Simulation summary

rutile germanium dioxide, (Al_Ge + H_i) complex, charge 0, C1 symmetry, local vibrational mode: the highest of 4, mainly a stretch of O-H by RPBE at r2SCAN's lattice → harmonic frequency ω 3254 cm-1
amorphous Ga-Zn mixed oxide with a molar Ga-to-Zn ratio of 1:2, Zn atom (bonded to 4 O; 3.19 Å from the defect) at interstitial H (charge +1; as a hydroxyl; nearest metals Zn at 2.4 Å, Zn at 2.5 Å, Zn at 2.6 Å, Zn at 3.2 Å and Zn at 3.2 Å) by r²SCAN (remark: such values missed their lab check; a learned potential made the glass) → ⁶⁷Zn NQCC (C_Q) 20.9 MHz, EFG asymmetry parameter η 0.45
surface reaction Ru(acac)2(CO)2* -> Ru(acac)(CO)2* + acac* on the (10-15) surface of Ru precovered with 5.9 O per nm², 1.69 nm² cell, acac: acetylacetonate by harmonic transition-state theory on r2SCAN+rVV10//rev-vdW-DF2 (remark: the same calculation in rev-vdW-DF2 missed its lab check on clean surfaces' barriers; the layer rearranges into a higher form than its reference, and a lower one may exist; the search may have missed a lower arrangement of the layer; DFT didn't follow the whole path; may be too fast, as any rise to the separated fragments isn't counted) → decadic logarithm of the forward rate coefficient in s⁻¹ at 200 °C -0.5, decadic logarithm of the forward rate coefficient in s⁻¹ at 300 °C 2.0, decadic logarithm of the forward rate coefficient in s⁻¹ at 400 °C 3.8, base-10 logarithm of the reaction probability per incident gas molecule at 300 °C, if not blocked by the layer 0.0
second intermediate in the aqueous cleavage of the Si-O bond of Si(OSi(OH)3)2F-OSi(OH)3 (a cluster model of SiO2) by OH⁻, 3 further explicit waters, etchant at 1 mol/L, associative path; at this point: adduct by B3LYP-D4/C-PCM → Si–O distance to the leaving group 1.724 angstrom
initially bare rutile SnO2(110), after adsorbing 6.2 H per nm², 1.29 nm² cell by r2SCAN+rVV10 (remark: a rebuilt layer, which a real surface needn't reach; electrons probably enter the slab's conduction band, so it's sensitive to the cell and method; from a provisional projection; sensitive to the slab's thickness) → average ICOHP of the H-O bonds for added H coordinated to 1 O -9.29 eV, mean H-O bond order (ICOBI) for added H bonded to 1 O 0.79
m-zirconia, (Ca_Zr + F_O) complex, charge 0, spin 1/2, on the O site with 3 Zr at a mean 2.09 Å, about C1 symmetry, nucleus: Zr with 7 O at 1.99 to 2.35 Å, 2.14 Å from the atom with the most spin by r2SCAN on HSE06 geometries (remark: this charge is never the stable one) → quadrupole interaction constant eQV_zz/h for zirconium-91 -40.4 MHz, ∫(ρ↑ − ρ↓) dV over the atom's Voronoi cell -0.012 electrons
Si(001)-(2×1):H at −3.0% in-plane strain, neutral Bi atom on Si's site, calculated in a cell of 2.22 square nanometers by HSE06-D3(BJ)//r2SCAN+rVV10 (remark: r2SCAN+rVV10 missed its lab check; a state is metallic, and so sensitive to the k-mesh; its electronic state is in doubt) → segregation energy from the ninth atomic layer to the top atomic layer, with that site's H gone to the gas as ½ H2 (negative if favourable) -1.80 eV
adsorbate-free W (110) facet, surface W atom (bonded to 10 W, and to B of the adsorbate; level with the adsorbate-free surface's top heavy atom) beside the adsorbed product of the step BCl3 → BCl2* + Cl*, adsorption density 0.88 nm⁻² by r2SCAN on r2SCAN+rVV10 geometries (remark: the product may have lower forms) → net Bader charge of the tungsten atom in the ground state 0.15 e, q_Bader(W) with the core hole (hole charge included) -0.48 e
amorphous In-Zn oxide (In:Zn = 1:5), O atom (neighbours Zn at 1.94 Å (which has 4 O), Zn at 1.95 Å (4 O), Zn at 1.97 Å (3 O), Zn at 2.01 Å (3 O); 2.65 Å from the defect) at an O vacancy (charge 0; the missing O was bonded to 4 Zn; nearest metals Zn at 1.5 Å, Zn at 1.8 Å, Zn at 2.0 Å, Zn at 2.4 Å and Zn at 3.2 Å), 1 eV broadening, energy scale calibrated to ZnO's measured peak by r2SCAN with half a core hole (remark: such values missed their lab check; a learned potential made the glass) → rising-edge energy at 0.25 Mb in the O K-edge absorption spectrum 531.79 eV, spectral centroid Ec of the oxygen K-edge absorption in the range 528 to 548 eV 538.61 eV, O K-edge absorption peak energy (single peak) 535.7 eV
α-tellurium dioxide [P4_12_12, No. 92], P_O defect by DD-RSH-CAM (remark: an unsure finite-size correction; the host's gap may be too wide; this method missed its lab check) → (+3/+5) thermodynamic transition level above the valence band edge 2.25 eV, (+3/+5) thermodynamic transition level below the conduction band edge 2.72 eV
fluorinated β-Ga2O3(010), with 11.6 F per nm², ligand transfer F* + SiH2Cl2 → Cl* + SiH2FCl, which hands Cl to a top Ga atom (originally bonded to 3 F and 2 O), 1.37 nm² cell by transition-state theory on r2SCAN+rVV10 (remark: this method missed its lab check on barriers; a lower path may exist; the surface is metastable, as it has a lower form) → log10 of the rate coefficient in s⁻¹ for crossing the activation barrier from the adsorbed state, 150 °C 11.6, log10 of the rate coefficient in s⁻¹ for crossing the activation barrier from the adsorbed state, 250 °C 11.8, log10 of the rate coefficient in s⁻¹ for crossing the activation barrier from the adsorbed state, 350 °C 12.0
gaseous SiH2(NCMe), name: (acetonitrile)dihydridosilicon by binary-encounter-Bethe (BEB) theory on G0W0 levels//ωB97X-D3(BJ) (remark: not checked against measurements) → peak position of the electron-impact ionization cross section 62 eV